First-principles data

crystal; space group; system; theory; electron work function [eV]
Ac2MgNi2; #127; (1 1 0) surface plane, without spin polarization; DFT (r2SCAN); 2.9